AlGa₂B₂N₅ (R3m), at 6 GPa by PBEsol -> theoretical band gap 2.67 eV